Formula & Symmetry & Case & Method & Result \\
\hline
ZnS & R3m & +1.5% biaxial strain in the (0001) plane & PET-OMAD-S (machine-learned potential) & energy relative to the unstrained structure 4.039 meV/atom; average in-plane stress (σxx + σyy)/2 (tensile > 0) 2.215 GPa \\
Sc2TeS & R3m & -2% isotropic strain within the (11-20) plane & PET-OMat-S (machine-learned potential) & energy relative to the unstrained structure 8.714 meV/atom; average in-plane stress (σxx + σyy)/2 (tensile > 0) -3.433 GPa \\
chalcopyrite ZnSiP2 & - & under uniaxial strain of -1% in the [110] direction & PET-OMat-S (machine-learned potential) & energy relative to the unstrained structure 0.937 meV/atom; uniaxial stress (tension positive) -1.507 GPa \\
Ge5Si & I-4m2 & +0.8% biaxial strain in the (001) plane & PBEsol & energy relative to the unstrained structure 1.171 meV/atom; average in-plane stress (σxx + σyy)/2 (tensile > 0) 1.044 GPa \\
Sn2AgCuSc2S6 & Cm & under uniaxial strain of +2% in the [100] direction & r²SCAN & energy relative to the unstrained structure 1.085 meV/atom; uniaxial stress (tension positive) 0.797 GPa \\
Ga2In3Sc3N8 & P2/m & -2.4% isotropic strain within the (010) plane & r²SCAN & energy relative to the unstrained structure 18.00 meV/atom; average in-plane stress (σxx + σyy)/2 (tensile > 0) -10.90 GPa \\
In3AlP4 & R3m & +1.5% shear strain between [11-20] and [0001] & r²SCAN & energy relative to the unstrained structure 0.561 meV/atom; tangential stress 0.491 GPa \\
CoNbSi & F-43m & under uniaxial strain of +3% in the [111] direction & PET-OMat-S (machine-learned potential) & energy relative to the unstrained structure 9.701 meV/atom; uniaxial stress (tension positive) 6.795 GPa \\
tetradymite-type Sb2SeTe2 & R-3m & +4.5% shear strain between [1-100] and [0001] & r2SCAN+D3(BJ) & energy relative to the unstrained structure 2.675 meV/atom; tangential stress 0.527 GPa \\
AlB2N3 & Cm & -1% uniaxial strain along [100] & SCAN+rVV10 & energy relative to the unstrained structure 0.814 meV/atom; uniaxial stress (tension positive) -2.630 GPa \\
cubic diamond (C) & - & under uniaxial strain of +2.4% in the [111] direction & LCBOP (force field) & energy relative to the unstrained structure 11.83 meV/atom; uniaxial stress (tension positive) 27.90 GPa \\
Ga6P2AsSb3 & P3m1 & under uniaxial strain of +2.4% in the [0001] direction & r²SCAN & energy relative to the unstrained structure 5.393 meV/atom; uniaxial stress (tension positive) 2.872 GPa \\